We ran DFT-LDA on PbHgSTe in Pmm2 and found that its B$_{0}$ is 34 GPa.

We ran DFT (PBEsol) on PdNi in Pm-3m (remark: doubtful) and found that its magnetic moment per atom is 0.52 Bohr magnetons per atom.

When Pb2NbTiO6 in Pmm2 is calculated with DFT (PBE), the enthalpy of formation is -2.14 eV atom⁻¹.

We ran SevenNet-l3i5 (machine-learned potential) on Au$_{7}$Cu$_{3}$ in C2 (+3% biaxial strain parallel to (100)) and found that its strain energy is 10.97 meV atom⁻¹ and its ⟨σ$_{∥}$⟩ (tension positive) is 3.384 GPa.

We ran PET-OMat-S (machine-learned potential) on NaCuS in P4/nmm and found that its cell volume per atom is 16.9 Å3/atom.

When CsBiO$_{2}$ in P4mm is calculated with DFT-LDA, the electron band mass is 2.54 m₀.

We ran DFT (PBEsol) on In$_{4}$SiO$_{8}$ in C2/m (at p = 1.5 GPa) and found that its theoretical band gap E$_{g}$ is 1.19 eV.

When Al$_{2}$NP in P3m1 is calculated with DFT (PBEsol), the enthalpy of formation is -0.71 eV atom⁻¹.

We ran MACE-MPA-0 (machine-learned potential) on In$_{3}$Te$_{2}$S in P-3m1 (+1.5% biaxial strain parallel to (0001)) and found that its strain energy is 2.308 meV atom⁻¹ and its ⟨σ$_{∥}$⟩ (tension positive) is 0.869 GPa.

We ran DFT (PBE) on ZrTi$_{2}$NiSi$_{4}$ in Pm and found that its cell volume per atom is 15.0 Å3/atom.

We ran DFT (PBEsol) on CaB6 in Pm-3m and found that its enthalpy of formation is -0.39 eV atom⁻¹. Experiment gives CaB6 (Pm-3m) a formation enthalpy of -28.6 kcal/mol, or -0.177 eV/atom (298 K).

We ran DFT (PBEsol) on CuAu-ordered GaP$_{0.5}$As$_{0.5}$ and found that its a is 3.923 angstrom, its unit-cell parameter c is 5.545 angstrom, its mass density is 4.775 g cm⁻³ and its mean NN distance is 2.388 angstrom.

When HfZn in Pm-3m is calculated with DFT (PBEsol), the longitudinal wave velocity of the polycrystalline aggregate is 4.105 km s⁻¹, the transverse elastic wave velocity in the polycrystal is 2.107 km s⁻¹ and the θ$_{D}$ from elastic constants is 271.9 K.

We ran SevenNet-l3i5 (machine-learned potential) on ordered IrGe$_{0.5}$Si$_{0.5}$ in Pmn2$_{1}$ and found that its lowest optical phonon frequency at Γ (imaginary shown as negative) is 71.09 cm^-1.

We ran DFT (r2SCAN) on SiO$_{2}$ in I4/mmm (+1.5% biaxial strain parallel to (001)) and found that its electron band mass is 0.61 m₀. Experimentally, SiO2 (amorphous) has an electron mass of 0.5 m_e (film, tunnelling effective mass, thermally grown thin oxide, Fowler-Nordheim tunnelling).

We ran DFT (PBEsol) on Sc$_{2}$InGaO$_{6}$ in Cm and found that its enthalpy of formation is -2.63 eV atom⁻¹.